First-principles data

[RPBE on rescaled r2SCAN geometries] NiSi2 (space group Fm-3m), substrate-free layer, 2.87 nm thick, parallel to the (100) plane, 21 atomic layers thick, Si-terminated top and bottom, current in the [011] direction at 300 K (remark: not checked against measurements): ballistic conductance per width = 22.7 G₀/nm, ballistic conductance per cross-sectional area = 0.602 ×10¹⁵ S/m², ratio to the bulk's ballistic conductance per area = 1.01, ratio to the bulk's conductivity (at the same constant relaxation time) = 0.953
[DFT (r2SCAN)] TaN (space group P-6m2), Mo diffusion by exchange with a vacancy, substitutional on the Ta site, paired with V_Ta (remark: not checked against measurements): solute-vacancy binding energy (positive if they attract) = 0.26 eV
[DFT (r2SCAN)] Mo3Ir (space group Pm-3n) (remark: not checked against measurements; the lattice has imaginary phonons at 295 K in one or more functionals): share of the projected density of states at the Fermi level (Mo s orbitals) = 3 %, share of the projected density of states at the Fermi level (Mo p orbitals) = 2 %, share of the projected density of states at the Fermi level (Mo d orbitals) = 70 %, share of the projected density of states at the Fermi level (Ir d orbitals) = 25 %
[DFT (r2SCAN)] WC (space group P-6m2), cleavage fracture on (0001) planes, WC-type, cleaved between atomic layers 1.42 Å apart to give C- and W-terminated surfaces: rigid separation energy (at a rigid opening of 1.05 Å) = 8.159 J/m², rigid separation energy (at a rigid opening of 1.4 Å) = 10.068 J/m², rigid separation energy (at a rigid opening of 1.9 Å) = 11.436 J/m², rigid separation energy (at a rigid opening of 2.6 Å) = 12.111 J/m², rigid separation energy (at a rigid opening of 3.6 Å) = 12.334 J/m², rigid separation energy (rigidly separated, far apart) = 12.404 J/m²
[DFT (r2SCAN)] symmetric Σ33 [1-10] (118) tilt GB of fcc-Al (remark: not checked against measurements): work of separation to the crystal's plain, relaxed faces = 1.60 J/m², work of cleaving the perfect crystal on the boundary's planes = 2.22 J/m²
[ωB97M-V//ωB97X-D3(BJ)] dissociative attachment process e + HfOCl → O⁻ + HfCl in the gas phase (remark: not checked against measurements): thermochemical threshold energy at 0 K = 5.83 eV
[ωB97M-V//ωB97X-D3(BJ)] an intermediate of the gas-phase oxidative addition Ru(CH2CHCH2)2 + H2 → RuH2(CH2CHCH2)2, singlet, with both the old and the new bonds (remark: not checked against measurements): enthalpy at 298 K relative to the separated reactants = -67.2 kJ/mol
[rev-vdW-DF2] adsorbate-free Cu(100) surface, ordered monolayer of the phosphonic acid C10H6F17O3P (R-PO(OH)2 → RPO3* + H2, R = 1H,1H,2H,2H-perfluorodecyl), 1-molecule cell, 2.63 molecules/nm²: number of gauche bonds in the tails = 0 per cell, mean number of bonds to the surface = 4 per molecule, mean bond length from the molecule's O to the surface's Cu = 1.98 Å
[r2SCAN+rVV10] β-Si3N4(0001) terminated with 6.0 NH2 and 6.0 NH groups per nm², reaction N-H* + N-SiH2(NHtBu)* → (N)2SiH2* + tBuNH2 (later ligand exchange; following N-H* + SiH2(NHtBu)2 → N-SiH2(NHtBu)* + tBuNH2; the grafted Si is bonded to one NH of the surface), surface cell area 1.50 nm² (remark: this method missed its lab check on barriers): activation barrier = 2.05 eV, reverse barrier (from the adsorbed products) = 1.70 eV
[LC-ωPBE] near-interface N dangling bond back-bonded to two Si for Si3N4 on Si(001), 4.4 Å into the amorphous Si3N4 from interface 1, total charge 0, reaction: N• + H2 → N-H + H (remark: one path at one site in one model; the products have a lower arrangement; not checked against measurements): energy of the final state relative to the neutral dangling bond alone and H2 in the gas = -0.01 eV
[hybrid DFT (HSE06)] bixbyite In2O3 (space group Ia-3), In vacancy (VIn), charge +1, spin 1, on the In site with 6 O at a mean 2.19 Å, about C1 symmetry, nucleus: O with 3 In at 2.17 to 2.29 Å, with the most spin (remark: a lower, rearranged state exists; the state is in doubt): net p spin on the atom (in its PAW sphere) = 0.713 electrons
[r2SCAN+rVV10] a (110) superlattice of rutile TiO2 and SnO2, 1 and 1 cation planes in turn, stress-free, space group Pm (remark: not checked against measurements): computed band gap = 2.52 eV
[ωB97M-V//ωB97X-D3(BJ)] F⁺ fragment ion production via e⁻ + CFClI → CClI + F⁺ + 2e⁻ in the gas phase (remark: not checked against measurements): thermochemical threshold energy at 0 K = 21.72 eV
[optB88-vdW//r2SCAN+rVV10] amorphous SiO2 with 4.1 OH per nm², carrying the product of O-H* + Ru(C6H6)(chd) → O-Ru(C6H6)(chd·H)*, reaction Ru(C6H6)(chd·H)* + H2 → RuH(C6H6)(chd·H)* + H* (with that H on an atom that held the fragment, and then RuC12H16 leaves to the gas), 1.45 nm² cell (remark: not checked against measurements; a lower path may exist; one patch of a glass that a learned potential made; the precursor's own reaction is doubtful; the reference surface relaxed to a lower form; the slab has a lower form): activation barrier (from the adsorbed state) = 0.86 eV, transition-state energy (relative to the separated reactants) = 0.75 eV
[ωB97X-D3(BJ)] gaseous SiF3(NEtMe), name: (ethylmethylamino)trifluorosilane: zero-point energy = 3.317 eV
[rev-vdW-DF2//r2SCAN+rVV10] amorphous HfO2 surface bearing 6.7 OH groups per nm², dichlorobis(cyclopentadienyl)hafnium adsorbed on a full inhibitor layer of acetylacetone (enol) (bound by Hacac + OH* → C5H7O2* + H2O; 3.3 per nm²), 1.19 nm² surface unit cell (remark: not checked against measurements; one patch of a glass that a learned potential made): molecular adsorption energy (negative if bound) = -0.62 eV
[ωB97M-V without VV10//ωB97X-D3(BJ)] gaseous LaCl2(NMe2), name: dichloro(dimethylamido)lanthanum (remark: not checked against measurements): mean static electronic polarizability = 16.3 Å³
[DFT (r2SCAN)] Ru (space group P63/mmc), Ru monovacancy at an I₂-type intrinsic stacking fault on the (0001) plane (remark: not checked against measurements; the reference site may not be converged): segregation energy (on the site nearest the fault plane, negative if bound) = -0.236 eV
[r2SCAN with HSE06 band edges] BN (space group F-43m), Ti interstitial (Ti_i) (remark: a lower state may be missing; less sure for a partly filled d or f shell; an unsure finite-size correction; the host's gap may be too narrow): transition level above valence band (+4/+2) = 1.23 eV, transition level below conduction band (+4/+2) = 4.56 eV
[rev-vdW-DF2] conversion of adsorbed Co(tmeda)Cl2 and adsorbed AlCl2 to adsorbed Co(tmeda)Cl and adsorbed AlCl3 on the Al/Co termination of CoAl(110), tmeda: tetramethylethylenediamine (remark: this method missed its lab check; a lower minimum lies just before the saddle; only an estimate, as no saddle converged; the top lies below the separated reactants or products): activation barrier from the separately adsorbed reactants = -0.13 eV
[DFT (r2SCAN)] melt-quenched amorphous InGaZnO4 (quench rate 270 K/ps), In atom (bonded to 5 O; 3.51 Å from the defect) at an O vacancy (charge +2; the missing O was bonded to 2 In and 2 Zn; nearest metals In at 2.4 Å, Zn at 2.4 Å, In at 2.4 Å, Zn at 2.5 Å and Zn at 3.2 Å) (remark: such values missed their lab check, which had only other elements; a learned potential made the glass): quadrupole coupling C_Q of ¹¹⁵In = -327 MHz, field-gradient asymmetry η = 0.81
[rev-vdW-DF2] reaction MoF6* + Si* → MoF5* + SiF* on Si-terminated hexagonal MoSi2(10-11) (remark: this method puts whole depositions too far uphill; the surface itself rearranges): reaction energy (each species adsorbed separately) = -1.02 eV
[B2GP-PLYP-D3(BJ)//ωB97X-D3(BJ)] gas-phase dissociative ionization e⁻ + Ag(dmae) → Ag⁺ + dmae + 2 e⁻, dmae: 2-dimethylaminoethoxo (remark: not checked against measurements): thermochemical threshold energy at 0 K = 9.85 eV
[hybrid DFT (HSE06)] a Si dangling bond (backed by three O) near the interface of SiO2 on Si0.75Ge0.25(001) strained to Si, 3.6 Å into the amorphous SiO2 from interface 2, total charge 0, reaction: Si-F + H2O → Si-OH + HF (remark: one path at one site in one model; the products have a lower arrangement; not checked against measurements): energy of the final state relative to the neutral passivated site alone and H2O in the gas = 0.63 eV